Simulation summary

When CoSnSi2 in P21/c is calculated with r²SCAN, the mass per unit volume is 5.83 g/cm^3, the signed distance to the hull of all other phases (positive above) is 71 meV atom⁻¹, the atomisation energy per atom is 4.56 eV atom⁻¹ and the DOS(EF) is 0.31 per eV per atom.
We ran r²SCAN on GaInO2 in I4/mmm and found that its mass per unit volume is 6.56 g/cm^3, its signed distance to the hull of all other phases (positive above) is 161 meV atom⁻¹ and its atomisation energy per atom is 4.26 eV atom⁻¹.
We ran r2SCAN+rVV10 on WIn2Se4 in Pnma (no spin) and found that its mass per unit volume is 5.72 g/cm^3 and its atomisation energy per atom is 3.83 eV atom⁻¹.
When Be2WC2 in P-3m1 is calculated with r²SCAN, the mass per unit volume is 9.16 g/cm^3, the signed distance to the hull of all other phases (positive above) is 186 meV atom⁻¹, the atomisation energy per atom is 6.22 eV atom⁻¹ and the DOS(EF) is 0.20 per eV per atom.
We ran r2SCAN+U+rVV10 on VSeF2 in P21 and found that its mass per unit volume is 4.30 g/cm^3 and its signed distance to the hull of all other phases (positive above) is 55 meV atom⁻¹.
We ran GGA-PBEsol on TiNb3VTe2Se6 in P63/mmc and found that its mass per unit volume is 6.91 g/cm^3 and its DOS(EF) is 0.30 per eV per atom.
When Cs2MnGaO4(OH)4 in I-4 is calculated with r2SCAN+rVV10, the mass per unit volume is 3.33 g/cm^3, the signed distance to the hull of all other phases (positive above) is 82 meV atom⁻¹ and the atomisation energy per atom is 4.01 eV atom⁻¹.
When Sn2Ti9Si2C6 in P-3m1 is calculated with r²SCAN, the mass per unit volume is 5.31 g/cm^3, the atomisation energy per atom is 6.30 eV atom⁻¹ and the DOS(EF) is 0.299 per eV per atom.
We ran r2SCAN+rVV10 on ZnCrTiSe3S in P4/nmm and found that its mass per unit volume is 5.20 g/cm^3, its signed distance to the hull of all other phases (positive above) is 272 meV atom⁻¹, its atomisation energy per atom is 3.92 eV atom⁻¹ and its DOS(EF) is 0.22 per eV per atom.
We ran r2SCAN+rVV10 on CoSb2Te5 in P-3m1 and found that its mass per unit volume is 6.90 g/cm^3, its signed distance to the hull of all other phases (positive above) is 136 meV atom⁻¹, its atomisation energy per atom is 2.90 eV atom⁻¹ and its DOS(EF) is 0.31 per eV per atom.
We ran r²SCAN on NiGd6Ba7Te12 in R-3 and found that its mass per unit volume is 5.87 g/cm^3, its signed distance to the hull of all other phases (positive above) is 76 meV atom⁻¹ and its atomisation energy per atom is 4.41 eV atom⁻¹.
We ran r2SCAN+U+rVV10 on FeGeF7 in P21/m and found that its mass per unit volume is 3.72 g/cm^3 and its signed distance to the hull of all other phases (positive above) is 10 meV atom⁻¹.
We ran r²SCAN on Mo4C3 in Pmn21 (no spin) and found that its mass per unit volume is 8.83 g/cm^3, its atomisation energy per atom is 6.56 eV atom⁻¹ and its DOS(EF) is 0.39 per eV per atom.
When WAsO4 in P1 is calculated with r2SCAN+rVV10, the mass per unit volume is 5.86 g/cm^3, the signed distance to the hull of all other phases (positive above) is 40 meV atom⁻¹ and the atomisation energy per atom is 5.68 eV atom⁻¹.
We ran r2SCAN+rVV10 on GaAl2MoTe6 in P1 and found that its mass per unit volume is 5.45 g/cm^3, its signed distance to the hull of all other phases (positive above) is 38 meV atom⁻¹ and its atomisation energy per atom is 3.55 eV atom⁻¹.
When FeTa2Te6 in C2/m is calculated with r2SCAN+rVV10, the mass per unit volume is 8.27 g/cm^3, the signed distance to the hull of all other phases (positive above) is 52 meV atom⁻¹, the atomisation energy per atom is 4.34 eV atom⁻¹ and the DOS(EF) is 0.37 per eV per atom.
We ran r²SCAN on Mg4SrO5 in P21/m and found that its mass per unit volume is 3.81 g/cm^3, its signed distance to the hull of all other phases (positive above) is 80 meV atom⁻¹ and its atomisation energy per atom is 5.18 eV atom⁻¹.
We ran r2SCAN+rVV10 on GeSeS3 in Pna21 and found that its mass per unit volume is 3.22 g/cm^3, its signed distance to the hull of all other phases (positive above) is 37 meV atom⁻¹ and its atomisation energy per atom is 3.40 eV atom⁻¹.
We ran r²SCAN on Ba3YN3 in P21/m and found that its mass per unit volume is 5.48 g/cm^3, its signed distance to the hull of all other phases (positive above) is 153 meV atom⁻¹ and its atomisation energy per atom is 4.37 eV atom⁻¹.
We ran r2SCAN+rVV10 on MoFrO3F in Cmm2 and found that its mass per unit volume is 6.32 g/cm^3.
When Hg2Mn4Ba3As4 in P-3m1 is calculated with r²SCAN, the mass per unit volume is 6.22 g/cm^3, the signed distance to the hull of all other phases (positive above) is 109 meV atom⁻¹, the atomisation energy per atom is 3.21 eV atom⁻¹ and the DOS(EF) is 0.32 per eV per atom.
When trititanium pentoxide in P-1 is calculated with r2SCAN+U, the mass per unit volume is 4.24 g/cm^3. As measured, Ti3O5 (β) has a density of 4.29 g/cm³.
When SrCa2MnAsF5 in P63mc is calculated with r2SCAN+U, the mass per unit volume is 3.85 g/cm^3 and the signed distance to the hull of all other phases (positive above) is 82 meV atom⁻¹.
We ran r2SCAN+U on Hf2NiSrO6 in P21/m and found that its mass per unit volume is 7.69 g/cm^3 and its signed distance to the hull of all other phases (positive above) is 55 meV atom⁻¹.